Calculated properties

Within DFT (r2SCAN), the Σ5 (430)/(100)[001] asymmetric tilt grain boundary in bcc W is found to have a nearest-neighbour W–W spacing (minimum) of 2.50 Å.